Ni3Sn2BiSb in #6, 2 + 2 superlattice; DFT (PBEsol); volume 18.4 A^3/atom
WMoSeSTe2 in P3m1, 2 + 2 superlattice; PBE+D3(BJ) (remark: doubtful: the gap is so narrow that the bands may be inverted); electron band mass 0.62 mₑ
PtPdSe4 in P2/m; PBE+D3(BJ); calculated band gap E_g 0.00 eV
Li2TeO3 in Cc; SevenNet-0 (machine-learned potential); formation energy per atom -1.63 eV atom⁻¹
CrPCl, 2D sheet, two layers, parallel, P over Cl; rev-vdW-DF2 (remark: doubtful); vacuum work function 6.37 eV
ZrTi in #187, 3 + 3 superlattice; AM05; N(E) within ~0.4 eV of E_F 1.193 states/eV per atom
MoWGe2Si2 in Cmm2, 2 + 2 superlattice; r2SCAN meta-GGA; volume 14.2 A^3/atom
Li4TeSeO6 in #1, 1 + 1 superlattice; WC (remark: doubtful: it includes the strain energy of another functional's geometry); formation energy per atom -1.56 eV atom⁻¹
Cd2SeTe in #115; PET-OMat-S (machine-learned potential); volume 33.0 A^3/atom
WSeTe, 2D sheet, two layers, turned 180°, Te over W; r2SCAN meta-GGA (remark: doubtful); CBM depth below vacuum 4.60 eV
MoSSe, 2D sheet; DFT (PBE) (remark: doubtful: it includes the strain energy of another functional's geometry); formation energy per atom -0.78 eV atom⁻¹
NbMoSSeTe2 in #156, 2 + 2 superlattice; rev-vdW-DF2; formation energy per atom -0.61 eV atom⁻¹
TaWSiGe in Pmm2, 2 + 2 superlattice; DFT (PBE); formation energy per atom -0.06 eV atom⁻¹
MoSe2, 2D sheet, two layers, parallel, Se over a hollow; HSE06@PBE; calculated band gap E_g 1.60 eV
AlInGa2N2As2 in Pc, 2 + 2 superlattice; DFT (PBE); average distance from In to its 3 nearest neighbors 2.393 Å; average distance from Al to its 3 nearest neighbors 1.996 Å
alpha-Sc; DFT (PBE); N(E) within ~0.4 eV of E_F 1.761 states/eV per atom